Simulation summary

BaAs₂Bi (space group No. 12)
functional: HISS
conduction-band effective mass: 0.30 m_e

Rb7LiO4 (space group P-43m)
functional: LDA
conduction-band effective mass: 0.34 m_e

BiLaO₂Br₂ (space group No. 99)
functional: PBEsol
conduction-band effective mass: 0.25 m_e

NbLuMg₂O₆ (space group No. 146)
functional: MVS
remark: doubtful
conduction-band effective mass: 2.39 m_e

Cd₅Be₃S₈ (space group No. 160)
functional: PBEsol
conduction-band effective mass: 0.19 m_e

In4Al2PAs5 (space group P3m1)
functional: WC
conduction-band effective mass: 0.03 m_e

MgK₂SiS₄ (space group No. 121)
functional: r²SCAN
conduction-band effective mass: 0.61 m_e

InScSb₂Se₆ (space group No. 160)
functional: r2SCAN+rVV10
conduction-band effective mass: 0.48 m_e

SnCs₂F₃Br (space group No. 107)
functional: LDA
conduction-band effective mass: 1.27 m_e

HfZnO₃ (space group No. 148)
functional: PBEsol
conduction-band effective mass: 0.39 m_e

Mg₂CaP₂ (space group No. 164)
functional: MVS
conduction-band effective mass: 0.42 m_e

AlGa₃P₃Sb (space group No. 160)
functional: r2SCAN+D3(BJ)
remark: doubtful: the gap is so narrow that the bands may be inverted
conduction-band effective mass: 0.20 m_e

LiYS₂ (space group No. 10)
functional: PBEsol
conduction-band effective mass: 0.67 m_e

Ca₂BaSiO₅ (space group No. 111)
functional: r2SCAN+D4
conduction-band effective mass: 0.44 m_e

Li₂KSb (space group No. 38)
functional: WC
conduction-band effective mass: 0.20 m_e

Sr2ZrSnO6 (space group C2/m)
functional: PBEsol
conduction-band effective mass: 0.51 m_e